MS1 gives a (111)-oriented film of Ti3Te (thickness ~7 Å, Hf replacing the outermost Ti atoms) a mean density of states in a window of roughly ±0.2 eV centred on E_F of 0.862 states/eV per atom.